Calculated properties

crystal  space group  theory  formation energy [eV/atom]
tetragonal Nb5Se4  I4/m, No. 87  DFT-r2SCAN  -0.80